formula; method; remark; migration energy of the Ta–vacancy pair on Ru sites along [1̄21̄3̄] [eV]; migration barrier of the pair of substitutional Ta and a vacancy on Ru sites (in the plane, perpendicular to [-12-1-3]) [eV]
Ta diffusion along the (21-31) twin boundary in hcp Ru; DFT (PBEsol); the same calculation in r2SCAN missed its lab check; 2.52; 2.52